{"formula": "rock salt magnesium monoxide", "case": "defect pair of a Na substitutional on Mg and a B substitutional on Mg, lowest formation energy configuration for each q", "xc": "HSE06 hybrid DFT", "remark": "the supercell may bias an open shell's anisotropy; not checked against measurements", "minimum dE_f/dε over defect orientations for biaxial tensile strain in the (001) plane, q = -1, EF at the VBM [meV/%]": -104, "max. slope of formation energy vs. (001) biaxial tensile strain across orientational variants of the defect, q = -1, EF = VBM [meV/%]": -97, "minimum ∂E_form/∂ε over orientations, uniaxial tension along [110] with lateral relaxation, charge state -1, Fermi level at Ev [meV/%]": -89, "formation energy change per unit tensile strain under [110] uniaxial stress, highest value over orientations, q = -1, EF at the valence band maximum [meV/%]": -3}
{"formula": "zinc-blende InP", "sg": "F-43m", "case": "interstitial Cl, in the lowest form on its migration path", "xc": "HSE06 hybrid DFT", "remark": "the same calculation in r2SCAN missed its lab check", "relaxation volume in charge state -1 with the Fermi level at the valence band maximum [Å^3]": 24.3, "relaxation volume of the defect with charge -1, electron chemical potential at the CBM [Å^3]": 10.1}
{"formula": "atomic Cl adsorbed on Al/Ni-terminated NiAl(110) precovered with 5.3 C2H5 per nm²", "case": "0.94 nm² cell", "xc": "rev-vdW-DF2", "remark": "the layer rearranges into a lower form than its reference", "q_Bader(ads) [e]": -0.72, "adsorption-induced work function change [eV]": 0.07, "maximum harmonic vibrational wavenumber of the adsorbate [1/cm]": 213}
{"formula": "bixbyite scandium sesquioxide", "case": "defect pair of a vacant Sc site and a N substitutional on O, lowest formation energy configuration for each q", "xc": "r2SCAN meta-GGA", "remark": "not checked against measurements", "relaxation volume in charge state +4 with the Fermi level at the valence band maximum [Å^3]": 11.3, "relaxation volume of the defect with charge +4, electron chemical potential at the CBM [Å^3]": 16.5, "minimum dE_f/dε over defect orientations for biaxial tensile strain in the (001) plane, q = +4, EF at the VBM [meV/%]": -180, "max. slope of formation energy vs. (001) biaxial tensile strain across orientational variants of the defect, q = +4, EF = VBM [meV/%]": -105, "minimum ∂E_form/∂ε over orientations, uniaxial tension along [110] with lateral relaxation, charge state +4, Fermi level at Ev [meV/%]": -129, "formation energy change per unit tensile strain under [110] uniaxial stress, highest value over orientations, q = +4, EF at the valence band maximum [meV/%]": -7}
{"formula": "bare Ag(111)", "case": "ordered monolayer of the alkyne C6H10 (R-C≡CH → RCC* + ½ H2, R = butyl)", "xc": "r²SCAN+rVV10 on rev-vdW-DF2 geometries", "remark": "not checked against measurements; a small difference, which magnifies errors", "differential reaction energy per molecule from 3.97 to 4.63 molecules/nm² (negative = favorable) [eV]": -0.3, "differential reaction energy per molecule from 4.63 to 5.56 molecules/nm² (negative = favorable) [eV]": -0.3}
{"formula": "W(110)/amorphous Al2O3/W(110) with an excess of 6.2 O atoms nm⁻²", "case": "Al atom (bonded to 6 O at 1.76 to 2.17 Å; bonded to the added O; 3.6 Å into the amorphous Al2O3 from the electrode's outer plane) at interstitial O (1.4 Å outside the electrode's outer plane) in a stack", "xc": "LAK ΔSCF on r²SCAN geometries", "remark": "atoms' shifts narrowly missed their lab check; one small model of the interface; the stack has a lower, rebuilt form; the oxide's binding energies are probably too high", "Al 2p core-electron binding energy (CEBE) from the Fermi level, with one-line calibration to experiment [eV]": 75.33}
{"formula": "InAl3P4 (indium aluminum phosphide)", "sg": "P-43m", "case": "Sb substitutional on P, ordered alloy", "xc": "HSE06 hybrid DFT", "remark": "a charge may not be stable; the host's gap may be too narrow", "(+/0) defect level above the top of the valence band [eV]": 0.06, "(+/0) defect level below the bottom of the conduction band [eV]": 2.34}
{"formula": "ferroelectric orthorhombic hafnium(IV) oxide", "case": "defect pair of a Zr substitutional on Hf and a Sc substitutional on Hf, charge 0, spin 1/2, about C1 symmetry, nucleus: Zr with 7 O at 2.02 to 2.29 Å, part of the defect, 3.73 Å from the atom with the most spin", "xc": "r²SCAN on HSE06 geometries", "remark": "the electron may be partly the host's own; the isotropic part lacks core polarization; in a test radical the isotropic part was over 25% off the all-electron value", "axial hyperfine parameter b of ⁹¹Zr (defined by A∥ = a + 2b) [MHz]": -0.11}